{"compound": "gallium niobate", "space_group": "#12", "system": "at 300 kelvin", "method": "r²SCAN", "frequency below which heat is carried (50%) [cm-1]": 67, "frequency below which heat is carried (90%) [cm-1]": 248}
{"compound": "Ag2MnP2S6", "space_group": "#15", "system": "at 300 kelvin", "method": "r2SCAN+rVV10", "frequency below which heat is carried (50%) [cm-1]": 38, "frequency below which heat is carried (90%) [cm-1]": 110}
{"compound": "BeI2", "space_group": "I41/acd", "system": "at 300 K", "method": "r2SCAN+rVV10", "frequency below which heat is carried (50%) [cm-1]": 20, "frequency below which heat is carried (90%) [cm-1]": 80}
{"compound": "CaCoSi2O6 pyroxene", "system": "at 300 kelvin", "method": "r2SCAN+U", "frequency below which heat is carried (50%) [cm-1]": 87, "frequency below which heat is carried (90%) [cm-1]": 279}
{"compound": "KLiMn2Si4O12", "space_group": "C2/m", "system": "at 300 K", "method": "r2SCAN+U", "frequency below which heat is carried (50%) [cm-1]": 139, "frequency below which heat is carried (90%) [cm-1]": 323}
{"compound": "ZnBeS2", "space_group": "#33", "system": "at 300 kelvin", "method": "r²SCAN", "frequency below which heat is carried (50%) [cm-1]": 56, "frequency below which heat is carried (90%) [cm-1]": 90}
{"compound": "Nd4Si2O7Se3", "space_group": "I41/amd", "system": "at 300 K", "method": "r²SCAN", "frequency below which heat is carried (50%) [cm-1]": 47, "frequency below which heat is carried (90%) [cm-1]": 151}
{"compound": "Ni4Ta2O9", "space_group": "#165", "system": "at 300 kelvin", "method": "r2SCAN+U", "frequency below which heat is carried (50%) [cm-1]": 59, "frequency below which heat is carried (90%) [cm-1]": 121}
{"compound": "SmBS3", "space_group": "#33", "system": "at 600 kelvin", "method": "r²SCAN", "frequency below which heat is carried (50%) [cm-1]": 38, "frequency below which heat is carried (90%) [cm-1]": 92}
{"compound": "cerium nitride", "space_group": "#225", "system": "at 300 kelvin", "method": "r²SCAN", "frequency below which heat is carried (50%) [cm-1]": 83, "frequency below which heat is carried (90%) [cm-1]": 191}
{"compound": "Na5PaS5", "space_group": "#12", "system": "at 600 kelvin", "method": "r²SCAN", "frequency below which heat is carried (50%) [cm-1]": 41, "frequency below which heat is carried (90%) [cm-1]": 137}
{"compound": "BaNb2O6", "space_group": "Pbam", "system": "at 300 K", "method": "r²SCAN", "frequency below which heat is carried (50%) [cm-1]": 113, "frequency below which heat is carried (90%) [cm-1]": 345}